According to GGA-PBEsol, the band of the symmetric C-H stretch of CH3 bonded to C (2 modes per cell) at the reacting site before the step O-H* + (O)2Hf(NEtMe)2* → (O)3Hf(NEtMe)* + HNEtMe (earlier: Hf(NEtMe)4 binds at O-H and loses NEtMe as HNEtMe, then the grafted group loses NEtMe as HNEtMe to another O-H) on amorphous SiO2 with 4.1 OH per nm² (1.5 nm² cell) (remark: not checked against measurements; one small patch, and a learned potential made the glass) has an IR intensity per cell from the dynamic dipole normal to the surface of 10 km/mol.